Computed values

Within r2SCAN+rVV10, Ti2AsTe2 (space group R-3m) is found to have a mean Bader charge (Ti) of 1.46 e, a mean Bader charge (As) of -1.54 e and a mean Bader charge (Te) of -0.69 e. C4H8Cl4NOP (space group P21/c) was studied in r2SCAN+rVV10, where its mean Bader charge (C) equals 0.23 e, its mean Bader charge (H) equals 0.08 e, its mean Bader charge (P) equals 3.35 e, its mean Bader charge (O) equals -1.48 e, its mean Bader charge (N) equals -1.59 e and its mean Bader charge (Cl) equals -0.46 e. GaGeO3 (space group P-31m) was studied in r²SCAN, where its mean Bader charge (Ga) equals 2.04 e, its mean Bader charge (Ge) equals 1.88 e and its mean Bader charge (O) equals -1.31 e. Within r2SCAN+rVV10, La7SbAs5 (space group Cmcm) is found to have a mean Bader charge (La) of 1.51 e, a mean Bader charge (Sb) of -1.77 e and a mean Bader charge (As) of -1.75 e. Sc2NiPt (space group P4/mmm) was studied in r²SCAN, where its mean Bader charge (Sc) equals 1.59 e, its mean Bader charge (Ni) equals -1.20 e and its mean Bader charge (Pt) equals -1.97 e. Within r2SCAN+U, gamma-Fe2WO6 is found to have a mean Bader charge (Fe) of 1.98 e, a mean Bader charge (W) of 3.24 e and a mean Bader charge (O) of -1.20 e. MgZrSb2 (space group Imm2) was studied in r2SCAN+rVV10, where its mean Bader charge (Mg) equals 1.60 e, its mean Bader charge (Zr) equals 1.54 e and its mean Bader charge (Sb) equals -1.57 e. Ca2Au15Sb2 (space group R-3m) was studied in r²SCAN, where its mean Bader charge (Ca) equals 1.52 e, its mean Bader charge (Au) equals -0.25 e and its mean Bader charge (Sb) equals 0.32 e. C2PCl9 (space group R-3m) was studied in r2SCAN+rVV10, where its mean Bader charge (C) equals 0.17 e, its mean Bader charge (P) equals 2.14 e and its mean Bader charge (Cl) equals -0.28 e. Sr2InSbTe5 (space group Cmc21) was studied in r2SCAN+rVV10, where its mean Bader charge (Sr) equals 1.50 e, its mean Bader charge (In) equals 0.77 e, its mean Bader charge (Sb) equals 0.66 e and its mean Bader charge (Te) equals -0.89 e. Within r²SCAN, Y5Rh15B4 (space group P4/mmm) is found to have a mean Bader charge (Y) of 1.74 e, a mean Bader charge (Rh) of -0.57 e and a mean Bader charge (B) of -0.04 e. GeS (space group Cmcm) was studied in r2SCAN+rVV10, where its mean Bader charge (Ge) equals 0.90 e and its mean Bader charge (S) equals -0.90 e. Within r²SCAN, K2B2S7 (space group C2/c) is found to have a mean Bader charge (K) of 0.85 e, a mean Bader charge (B) of 1.66 e and a mean Bader charge (S) of -0.72 e. Within r2SCAN+rVV10, PtPTe (space group Pbcn) is found to have a mean Bader charge (Pt) of -0.30 e, a mean Bader charge (P) of 0.09 e and a mean Bader charge (Te) of 0.21 e. Within r2SCAN+rVV10, La2YBi3 (space group P-3m1) is found to have a mean Bader charge (La) of 1.55 e, a mean Bader charge (Y) of 1.71 e and a mean Bader charge (Bi) of -1.60 e. Within r²SCAN, Cr2MnIr9 (space group P-1) is found to have a mean Bader charge (Cr) of 1.01 e, a mean Bader charge (Mn) of 0.89 e and a mean Bader charge (Ir) of -0.32 e. Within r2SCAN+rVV10, MgP4O6Cl10 (space group P-1) is found to have a mean Bader charge (Mg) of 1.80 e, a mean Bader charge (P) of 3.36 e, a mean Bader charge (O) of -1.53 e and a mean Bader charge (Cl) of -0.61 e. Within r²SCAN, Pr5Co19B6 (space group P6/mmm) is found to have a mean Bader charge (Pr) of 1.42 e, a mean Bader charge (Co) of -0.21 e and a mean Bader charge (B) of -0.53 e. CuV2O6 (space group C2/c) was studied in r2SCAN+U, where its mean Bader charge (Cu) equals 1.35 e, its mean Bader charge (V) equals 2.32 e and its mean Bader charge (O) equals -1.00 e. Within r2SCAN+U, ThPuBr6 (space group R-3) is found to have a mean Bader charge (Th) of 2.45 e, a mean Bader charge (Pu) of 1.60 e and a mean Bader charge (Br) of -0.67 e. Within r2SCAN+rVV10, C6H6AgLiN4 (space group P21/c) is found to have a mean Bader charge (Li) of 0.91 e, a mean Bader charge (Ag) of 0.48 e, a mean Bader charge (C) of 0.62 e, a mean Bader charge (N) of -1.44 e and a mean Bader charge (H) of 0.11 e. Within r2SCAN+rVV10, C10H21NO3 (space group P21) is found to have a mean Bader charge (C) of 0.13 e, a mean Bader charge (H) of 0.12 e, a mean Bader charge (O) of -1.09 e and a mean Bader charge (N) of -0.49 e. Within r²SCAN, Pd5SbP (space group P4/mmm) is found to have a mean Bader charge (Pd) of -0.11 e, a mean Bader charge (Sb) of 0.50 e and a mean Bader charge (P) of 0.06 e. Within r²SCAN, AgAuSb (space group F-43m) is found to have a mean Bader charge (Ag) of 0.18 e, a mean Bader charge (Au) of -0.57 e and a mean Bader charge (Sb) of 0.40 e. Within r²SCAN, ZrPt2 (space group Pnma) is found to have a mean Bader charge (Zr) of 1.88 e and a mean Bader charge (Pt) of -0.94 e. Cs2CdH4 (space group Pnma) was studied in r²SCAN, where its mean Bader charge (Cs) equals 0.80 e, its mean Bader charge (Cd) equals 0.50 e and its mean Bader charge (H) equals -0.53 e. La4Zn3Ge (space group P4/mmm) was studied in r²SCAN, where its mean Bader charge (La) equals 1.18 e, its mean Bader charge (Zn) equals -1.05 e and its mean Bader charge (Ge) equals -1.55 e. Within r²SCAN, SrAu2ZnSi (space group I-4m2) is found to have a mean Bader charge (Sr) of 1.46 e, a mean Bader charge (Au) of -1.12 e, a mean Bader charge (Zn) of 0.40 e and a mean Bader charge (Si) of 0.38 e. Within r2SCAN+rVV10, Rb3ScSb2Se6 (space group C2/m) is found to have a mean Bader charge (Rb) of 0.78 e, a mean Bader charge (Sc) of 1.81 e, a mean Bader charge (Sb) of 1.09 e and a mean Bader charge (Se) of -1.05 e. BiGa2SbO8 (space group Cmmm) was studied in r²SCAN, where its mean Bader charge (Bi) equals 2.67 e, its mean Bader charge (Ga) equals 2.06 e, its mean Bader charge (Sb) equals 3.10 e and its mean Bader charge (O) equals -1.23 e. Within r2SCAN+rVV10, Rb2NiCrSe4 (space group Fddd) is found to have a mean Bader charge (Rb) of 0.81 e, a mean Bader charge (Ni) of 0.49 e, a mean Bader charge (Cr) of 1.15 e and a mean Bader charge (Se) of -0.82 e. Within r²SCAN, YbAgGa2 (space group Pnma) is found to have a mean Bader charge (Yb) of 1.38 e, a mean Bader charge (Ag) of -0.54 e and a mean Bader charge (Ga) of -0.42 e.